compound	case	theory	electron work function [eV]
Sc3GeS2	(001)-oriented slab, ~11 Å thick ({110} of the parent cubic lattice), outermost Sc replaced by Al	r2SCAN	4.5